DFT results

* SrCa8P in P-3m1, wavelength: 532, thickness: 10: PBEsol, from the optical spectrum plasma energy of the free electrons 2.40 eV